DFT results

When bulk In2S3 (β, I41/amd) is measured, the smallest direct gap is 2.03 eV (300 K, optical).
Task: estimate the HSE12s result for the (11-20) facet of corundum-type In<sub>2</sub>S<sub>3</sub> (6.6 Å thick film).
Answer: calculated minimum direct band gap 1.900 eV